Simulation summary

At the r2SCAN level, Be4NpN4 (I4/m) shows a crystal density of 7.22 g/cm³, an energy relative to competing phases of 83 meV atom⁻¹, a cohesive energy Ec of 5.52 eV atom⁻¹ and a total density of states (TDOS) at EF of 0.04 per eV per atom.

At the r2SCAN+rVV10 level, K2LiInSb2 (Ibam) shows a crystal density of 3.91 g/cm³, an energy relative to competing phases of 18 meV atom⁻¹ and a cohesive energy Ec of 2.59 eV atom⁻¹.

According to r2SCAN, LaB3O6 (C2) has a crystal density of 4.35 g/cm³, an energy relative to competing phases of 57 meV atom⁻¹ and a cohesive energy Ec of 6.88 eV atom⁻¹. Measurements on LaB3O6 (C2/c) find a density of 4.2 g/cm³ (single crystal, X-ray density, X-ray diffraction).

According to r2SCAN+U, Pb2FeNbO6 (Amm2) has a crystal density of 8.32 g/cm³ and an energy relative to competing phases of 15 meV atom⁻¹. In the lab, PbNb0.5Fe0.5O3 (alloy, rhombohedral perovskite, R3m) shows a density of 8.47 g/cm³ (ceramic, 298 K, X-ray density, X-ray diffraction).

At the r2SCAN level, Li5Pt2 (R-3m) shows a crystal density of 7.34 g/cm³, an energy relative to competing phases of 23 meV atom⁻¹, a cohesive energy Ec of 3.21 eV atom⁻¹ and a total density of states (TDOS) at EF of 0.22 per eV per atom.

According to PBEsol, CoTe (P63/mmc) has a crystal density of 9.27 g/cm³ and a total density of states (TDOS) at EF of 0.75 per eV per atom. In the lab, it shows a density of 8.77 g/cm³ (B8).

At the r2SCAN+rVV10 level, La3Mo4O16F (P-1) shows a crystal density of 4.90 g/cm³, an energy relative to competing phases of 11 meV atom⁻¹ and a cohesive energy Ec of 6.31 eV atom⁻¹.

At the r2SCAN level, Co2TaSi (Fm-3m) shows a crystal density of 10.85 g/cm³, an energy relative to competing phases of 158 meV atom⁻¹, a cohesive energy Ec of 5.87 eV atom⁻¹ and a total density of states (TDOS) at EF of 0.26 per eV per atom.

According to PBE, K2CaXeO6 (Fm-3m) has a crystal density of 3.88 g/cm³, an energy relative to competing phases of 254 meV atom⁻¹ and a cohesive energy Ec of 3.10 eV atom⁻¹.

At the r2SCAN+rVV10 level, KCrF3 (I4/mcm) shows a crystal density of 3.43 g/cm³, an energy relative to competing phases of 74 meV atom⁻¹ and a cohesive energy Ec of 4.37 eV atom⁻¹.

According to r2SCAN, Y2GaGe2 (P4/mbm) has a crystal density of 5.99 g/cm³, a cohesive energy Ec of 4.56 eV atom⁻¹ and a total density of states (TDOS) at EF of 0.411 per eV per atom.

According to r2SCAN+rVV10, Hf4B4Bi3 (P3m1) (no spin) has a crystal density of 12.23 g/cm³, a cohesive energy Ec of 6.03 eV atom⁻¹ and a total density of states (TDOS) at EF of 0.359 per eV per atom.